formula	case	method	remark	result
BMe3 adsorbed on amorphous Al2O3 with 7.2 OH per nm²	coverage 0.90 per nm², intact	r2SCAN+rVV10	one small patch, and a learned potential made the glass; the surface is metastable, as it has a lower form	distortion energy of the surface on adsorption 0.22 eV; adsorbate distortion energy 0.89 eV; adsorbate-surface interaction energy E_int at the adsorbed geometry -2.10 eV; adsorption energy contribution from nonlocal vdW correlation -0.31 eV
H2O adsorbed on 4H-SiC(0001), with one H on each top Si atom	coverage 1.02 per nm², intact	r2SCAN+rVV10	-	distortion energy of the surface on adsorption 0.00 eV; adsorbate distortion energy 0.00 eV; adsorbate-surface interaction energy E_int at the adsorbed geometry -0.10 eV; adsorption energy contribution from nonlocal vdW correlation -0.06 eV; zero-point vibrational energy difference upon adsorption 0.02 eV; top harmonic vibrational wavenumber of the adsorbate 3884 cm-1
CH2F2/hydroxylated m-HfO2(-111), OH density 2.3 nm⁻² terminal and 2.3 nm⁻² bridging	coverage 0.76 per nm², intact	r2SCAN+rVV10	-	distortion energy of the surface on adsorption 0.06 eV; adsorbate distortion energy 0.04 eV; adsorbate-surface interaction energy E_int at the adsorbed geometry -0.87 eV; adsorption energy contribution from nonlocal vdW correlation -0.21 eV; zero-point vibrational energy difference upon adsorption 0.04 eV; top harmonic vibrational wavenumber of the adsorbate 3180 cm-1
SbCl3 adsorbed on α-cristobalite SiO2(101) with 4.9 single silanols per nm²	coverage 0.61 per nm², intact	r2SCAN+rVV10	-	distortion energy of the surface on adsorption 0.21 eV; adsorbate distortion energy 0.06 eV; adsorbate-surface interaction energy E_int at the adsorbed geometry -0.95 eV; adsorption energy contribution from nonlocal vdW correlation -0.28 eV; zero-point vibrational energy difference upon adsorption 0.01 eV; top harmonic vibrational wavenumber of the adsorbate 357 cm-1
HexSH adsorbed on bare β-Mo2N(001)	coverage 0.69 per nm², intact	r2SCAN+rVV10	the surface is metastable, as it has a lower form; at best metastable, as a reacted form is lower in r2SCAN+rVV10	distortion energy of the surface on adsorption 0.09 eV; adsorbate distortion energy 0.10 eV; adsorbate-surface interaction energy E_int at the adsorbed geometry -1.99 eV; adsorption energy contribution from nonlocal vdW correlation -0.72 eV
pyridine adsorbed on β-Si3N4(0001) with 6.0 NH2 and 6.0 NH per nm²	coverage 0.67 per nm², intact	r2SCAN+rVV10	-	distortion energy of the surface on adsorption 0.04 eV; adsorbate distortion energy 0.00 eV; adsorbate-surface interaction energy E_int at the adsorbed geometry -0.46 eV; adsorption energy contribution from nonlocal vdW correlation -0.25 eV
ZrCp2Cl2 adsorbed on bare Cu(111)	coverage 1.14 per nm², intact	r2SCAN+rVV10	-	distortion energy of the surface on adsorption 0.08 eV; adsorbate distortion energy 0.95 eV; adsorbate-surface interaction energy E_int at the adsorbed geometry -2.17 eV; adsorption energy contribution from nonlocal vdW correlation -0.96 eV
O2 on θ = 0.5 ML O (threefold hollows, 2×1) on W(110)	coverage 0.88 per nm², intact	r2SCAN+rVV10	a lower site may have been missed; at best metastable, as a reacted form is lower in r2SCAN+rVV10	distortion energy of the surface on adsorption 0.31 eV; adsorbate distortion energy 1.75 eV; adsorbate-surface interaction energy E_int at the adsorbed geometry -5.22 eV; adsorption energy contribution from nonlocal vdW correlation -0.23 eV; zero-point vibrational energy difference upon adsorption 0.05 eV; top harmonic vibrational wavenumber of the adsorbate 616 cm-1
RuO4(ads) on TiN(111) with NH termination, one NH on every next nitrogen lattice site	coverage 1.08 per nm², intact	r2SCAN+rVV10	an idealized termination; a bond of the surface opens	distortion energy of the surface on adsorption 3.44 eV; adsorbate distortion energy 2.93 eV; adsorbate-surface interaction energy E_int at the adsorbed geometry -9.15 eV; adsorption energy contribution from nonlocal vdW correlation -0.18 eV; zero-point vibrational energy difference upon adsorption 0.00 eV; top harmonic vibrational wavenumber of the adsorbate 968 cm-1
acetone adsorbed on bare Mo(110)	coverage 0.89 per nm², intact	r2SCAN+rVV10	-	distortion energy of the surface on adsorption 0.20 eV; adsorbate distortion energy 2.58 eV; adsorbate-surface interaction energy E_int at the adsorbed geometry -4.93 eV; adsorption energy contribution from nonlocal vdW correlation -0.43 eV
SiH4 on unpassivated CoSi2(111), Si-Co-Si trilayer-terminated	coverage 0.91 per nm², intact	r2SCAN+rVV10	at best metastable, as a reacted form is lower in r2SCAN+rVV10	distortion energy of the surface on adsorption 0.00 eV; adsorbate distortion energy 0.00 eV; adsorbate-surface interaction energy E_int at the adsorbed geometry -0.20 eV; adsorption energy contribution from nonlocal vdW correlation -0.14 eV; zero-point vibrational energy difference upon adsorption 0.02 eV; top harmonic vibrational wavenumber of the adsorbate 2229 cm-1
O2 on clean anatase TiO2(101)	coverage 0.86 per nm², intact	r2SCAN+rVV10	-	distortion energy of the surface on adsorption 0.01 eV; adsorbate distortion energy 0.00 eV; adsorbate-surface interaction energy E_int at the adsorbed geometry -0.26 eV; adsorption energy contribution from nonlocal vdW correlation -0.12 eV; zero-point vibrational energy difference upon adsorption 0.02 eV; top harmonic vibrational wavenumber of the adsorbate 1611 cm-1
SiF4 adsorbed on bare C54-TiSi2(001)	coverage 0.64 per nm², intact	r2SCAN+rVV10	the thin slab distorts; the surface is metastable, as it has a lower form; a bond of the surface opens	distortion energy of the surface on adsorption 0.41 eV; adsorbate distortion energy 4.03 eV; adsorbate-surface interaction energy E_int at the adsorbed geometry -5.85 eV; adsorption energy contribution from nonlocal vdW correlation -0.26 eV; zero-point vibrational energy difference upon adsorption -0.02 eV; top harmonic vibrational wavenumber of the adsorbate 933 cm-1
AlMe3 adsorbed on bare monoclinic WO3(001)	coverage 0.92 per nm², intact	r2SCAN+rVV10	the gap nearly closes, so it's sensitive to the cell and method; at best metastable, as a reacted form is lower in r2SCAN+rVV10	distortion energy of the surface on adsorption 0.25 eV; adsorbate distortion energy 0.29 eV; adsorbate-surface interaction energy E_int at the adsorbed geometry -1.82 eV; adsorption energy contribution from nonlocal vdW correlation -0.41 eV
atomic O adsorbed on a free monolayer of MoS2, with one top S in 16 missing	coverage 0.72 per nm²	r2SCAN+rVV10	-	distortion energy of the surface on adsorption 0.07 eV; adsorbate-surface interaction energy E_int at the adsorbed geometry -7.22 eV; adsorption energy contribution from nonlocal vdW correlation -0.13 eV; zero-point vibrational energy difference upon adsorption 0.09 eV; top harmonic vibrational wavenumber of the adsorbate 547 cm-1
atomic F adsorbed on Si(100)-(2×1), with one F on each dimer atom	coverage 0.85 per nm²	r2SCAN+rVV10	a bond of the surface opens	distortion energy of the surface on adsorption 2.46 eV; adsorbate-surface interaction energy E_int at the adsorbed geometry -6.53 eV; adsorption energy contribution from nonlocal vdW correlation -0.09 eV; zero-point vibrational energy difference upon adsorption 0.06 eV; top harmonic vibrational wavenumber of the adsorbate 886 cm-1
N2 adsorbed on the clean, buckled-dimer Ge(100)-p(2×2) surface	coverage 0.78 per nm², intact	r2SCAN+rVV10	-	distortion energy of the surface on adsorption 0.00 eV; adsorbate distortion energy 0.00 eV; adsorbate-surface interaction energy E_int at the adsorbed geometry -0.14 eV; adsorption energy contribution from nonlocal vdW correlation -0.09 eV; zero-point vibrational energy difference upon adsorption 0.01 eV; top harmonic vibrational wavenumber of the adsorbate 2412 cm-1
EtSH adsorbed on bare Ta(110)	coverage 0.81 per nm², intact	r2SCAN+rVV10	at best metastable, as a reacted form is lower in r2SCAN+rVV10	distortion energy of the surface on adsorption 0.10 eV; adsorbate distortion energy 0.03 eV; adsorbate-surface interaction energy E_int at the adsorbed geometry -2.09 eV; adsorption energy contribution from nonlocal vdW correlation -0.36 eV
HfCl4 adsorbate on an AlN(10-10) slab whose top Al each carry one F and whose top N each carry one H	coverage 1.08 per nm², intact	r2SCAN+rVV10	-	distortion energy of the surface on adsorption 0.21 eV; adsorbate distortion energy 0.81 eV; adsorbate-surface interaction energy E_int at the adsorbed geometry -2.41 eV; adsorption energy contribution from nonlocal vdW correlation -0.47 eV; zero-point vibrational energy difference upon adsorption 0.02 eV; top harmonic vibrational wavenumber of the adsorbate 390 cm-1
MoO2Cl2 adsorbed on hydroxylated hexagonal La2O3(0001) with 10.0 OH per nm²	coverage 0.83 per nm², intact	r2SCAN+rVV10	partly dissociated, with a bond stretched by over 18%; one of several forms of this termination; the surface is metastable, as it has a lower form; a bond of the surface opens	distortion energy of the surface on adsorption 2.43 eV; adsorbate distortion energy 2.74 eV; adsorbate-surface interaction energy E_int at the adsorbed geometry -8.34 eV; adsorption energy contribution from nonlocal vdW correlation -0.52 eV; zero-point vibrational energy difference upon adsorption 0.03 eV; top harmonic vibrational wavenumber of the adsorbate 956 cm-1
SiMe2(NMe2)2 adsorbed on bare NiAl(110)	coverage 1.08 per nm², intact	r2SCAN+rVV10	-	distortion energy of the surface on adsorption 0.27 eV; adsorbate distortion energy 0.69 eV; adsorbate-surface interaction energy E_int at the adsorbed geometry -2.07 eV; adsorption energy contribution from nonlocal vdW correlation -0.74 eV
ZrCp(NMe2)3 adsorbed on hydroxylated monoclinic ZrO2(-111), with 4.5 bridging OH per nm²	coverage 0.75 per nm², intact	r2SCAN+rVV10	-	distortion energy of the surface on adsorption 0.67 eV; adsorbate distortion energy 1.54 eV; adsorbate-surface interaction energy E_int at the adsorbed geometry -3.81 eV; adsorption energy contribution from nonlocal vdW correlation -0.93 eV
adsorbed PH3 on clean Pnma NiSi(010), with b the shortest cell edge	coverage 0.89 per nm², intact	r2SCAN+rVV10	the thin slab distorts; the surface is metastable, as it has a lower form; at best metastable, as a reacted form is lower in r2SCAN+rVV10	distortion energy of the surface on adsorption 0.13 eV; adsorbate distortion energy 0.04 eV; adsorbate-surface interaction energy E_int at the adsorbed geometry -1.45 eV; adsorption energy contribution from nonlocal vdW correlation -0.20 eV; zero-point vibrational energy difference upon adsorption 0.09 eV; top harmonic vibrational wavenumber of the adsorbate 2422 cm-1
NH3 adsorbed on GaN(0001), with NH2 on three in four of the top Ga atoms and NH3 on the rest	coverage 0.95 per nm², intact	r2SCAN+rVV10	the slab has an unscreened polarization field	distortion energy of the surface on adsorption 0.04 eV; adsorbate distortion energy 0.00 eV; adsorbate-surface interaction energy E_int at the adsorbed geometry -0.33 eV; adsorption energy contribution from nonlocal vdW correlation -0.09 eV; zero-point vibrational energy difference upon adsorption 0.04 eV; top harmonic vibrational wavenumber of the adsorbate 3584 cm-1